Relaxed structures from a DFT study of the aqueous cleavage of the Si-N bond of Si(NH2)(OH)2-NHSiH3 (a cluster model of silicon nitride) by HO2⁻ (keeping its O-O bond); 3 further explicit waters

They can include metastable forms and fragments. Learned potentials proposed many of the starting structures.

The reactants' complex (15 H, 2 N, 7 O and 2 Si atoms, charge -1, singlet), relaxed in B3LYP-D4 in a continuum of water:
26
pbc="F F F"
N -1.024 -0.608 -0.732
Si -0.244 -0.927 0.8
O 0.654 -2.318 0.577
O 0.7 0.297 1.205
N -1.466 -1.324 1.96
Si -3.176 -1.394 1.754
O 3.04 0.134 0.152
O 2.863 -1.025 -0.699
O 1.135 -0.063 -2.482
O 1.364 2.686 -2.141
O 0.099 2.649 0.254
H -1.573 0.251 -0.795
H -1.564 -1.366 -1.149
H 1.509 -2.125 0.14
H 2.301 -0.666 -1.452
H -1.139 -1.51 2.909
H -3.783 -1.778 3.054
H -3.586 -2.391 0.728
H -3.761 -0.092 1.329
H 2.119 0.218 0.608
H 1.236 0.917 -2.427
H 0.336 -0.258 -1.918
H 0.942 2.73 -1.242
H 2.294 2.912 -1.992
H 0.398 3.306 0.9
H 0.326 1.746 0.659

The products' complex (15 H, 2 N, 7 O and 2 Si atoms, charge -1, singlet), relaxed in B3LYP-D4 in a continuum of water:
26
pbc="F F F"
N -1.689 -1.786 -2.004
Si -0.981 -0.611 -0.986
O -0.725 0.733 -1.897
O 0.273 -1.186 -0.188
N 0.847 2.561 -0.536
Si 0.143 3.094 0.964
O -2.118 0.045 0.125
O -2.564 -0.963 1.077
O -0.187 -1.082 2.393
O 1.07 -3.696 -0.466
O 2.602 0.091 -0.133
H -1.655 -2.765 -1.729
H -2.557 -1.583 -2.497
H -0.202 1.455 -1.44
H 0.107 -1.117 1.43
H -1.804 -0.991 1.72
H -1.178 3.707 0.68
H 0.961 4.097 1.7
H -0.022 1.902 1.826
H 1.106 3.294 -1.199
H 0.084 -0.206 2.708
H 1.635 1.908 -0.433
H 0.767 -2.744 -0.39
H 1.45 -3.763 -1.353
H 1.725 -0.393 -0.153
H 2.912 0 0.779

An intermediate (15 H, 2 N, 7 O and 2 Si atoms, charge -1, singlet), relaxed in B3LYP-D4 in a continuum of water:
26
pbc="F F F"
N -0.57 0.036 2.159
Si 0.214 -0.476 0.339
O 1.518 -1.037 1.261
O 0.252 1.095 -0.079
N -1.2 -1.472 0.082
Si -1.475 -2.702 -1.095
O 0.842 -1.191 -1.199
O 2.253 -0.936 -1.425
O -2.058 2.348 -0.11
O 1.329 2.782 1.622
O 1.739 1.644 -2.09
H 0.055 0.702 2.621
H -0.695 -0.753 2.798
H 2.25 -1.31 0.685
H -1.18 1.85 -0.109
H -1.997 -1.314 0.694
H -1.529 -2.225 -2.503
H -2.813 -3.285 -0.79
H -0.491 -3.816 -1.043
H 2.232 -0.01 -1.787
H -2.667 1.768 -0.589
H 1.084 1.476 -1.317
H 0.935 2.12 0.969
H -1.476 0.505 2.073
H 2.253 2.512 1.718
H 1.193 1.689 -2.889

An intermediate (15 H, 2 N, 7 O and 2 Si atoms, charge -1, singlet), relaxed in B3LYP-D4 in a continuum of water:
26
pbc="F F F"
N -1.014 1.209 2.032
Si 0.384 0.296 0.959
O -0.192 0.807 -0.445
O 1.475 1.244 1.824
N 1.801 -0.794 0.138
Si 1.992 -0.575 -1.615
O 0.23 -2.416 1.27
O -0.243 -1.096 1.718
O -1.56 -2.985 -0.598
O -2.119 -0.427 -1.662
O -1.033 3.266 -0.733
H -0.926 1.068 3.042
H -1.949 0.89 1.763
H -1.991 3.227 -0.601
H -0.878 -2.776 0.112
H 2.7 -0.763 0.629
H 0.818 -1.115 -2.325
H 2.27 0.835 -1.952
H 3.181 -1.377 -2.013
H 2.409 1.168 1.586
H -1.772 -2.115 -1.002
H 1.36 -1.741 0.416
H -1.356 0.055 -1.194
H -0.987 2.219 1.865
H -1.883 -0.417 -2.6
H -0.717 2.313 -0.613

An intermediate (15 H, 2 N, 7 O and 2 Si atoms, charge -1, singlet), relaxed in B3LYP-D4 in a continuum of water:
26
pbc="F F F"
N -0.012 -0.285 -1.397
Si -0.115 0.51 0.173
O 0.806 -0.096 1.472
O -1.54 -0.475 0.563
N -0.949 2.022 0.42
Si -2.636 2.279 0.625
O 2.06 2.102 0.753
O 1.444 1.374 -0.343
O -0.898 -3.182 0.466
O 3.436 -0.477 -0.848
O 1.456 -2.581 -1.085
H 0.491 0.219 -2.126
H -0.908 -0.592 -1.774
H 0.318 -0.63 2.113
H -1.861 -0.389 1.471
H -0.391 2.865 0.296
H -3.182 1.649 1.859
H -3.468 1.782 -0.506
H -2.862 3.746 0.734
H 2.737 0.203 -0.685
H -0.058 -3.157 -0.036
H -1.168 -2.233 0.5
H 1.99 1.445 1.477
H 2.923 -1.305 -0.933
H 1.485 -3.043 -1.937
H 0.903 -1.751 -1.252

An intermediate (15 H, 2 N, 7 O and 2 Si atoms, charge -1, singlet), relaxed in B3LYP-D4 in a continuum of water:
26
pbc="F F F"
N -2.292 -0.018 -0.077
Si -0.752 0.503 0.55
O -0.841 -0.355 2.02
O -0.633 2.058 1.188
N -0.453 1.471 -1.271
Si 1.251 1.927 -1.6
O 1.334 -1.173 0.92
O 0.68 -0.242 -0.005
O 0.48 -3.404 -0.09
O -1.702 -2.424 -1.543
O 2.901 0.563 2.129
H -2.794 0.555 -0.754
H -2.947 -0.376 0.616
H 2.76 1.377 1.625
H 0.838 -2.552 0.34
H -1.068 2.292 -1.284
H 1.214 3.12 -2.486
H 1.945 2.297 -0.353
H 1.915 0.824 -2.318
H -0.636 2.051 2.156
H 0.155 -3.942 0.647
H -0.796 0.858 -2.019
H -0.022 -0.905 2.038
H -1.918 -1.589 -1.057
H -0.939 -2.798 -1.043
H 2.318 -0.121 1.671
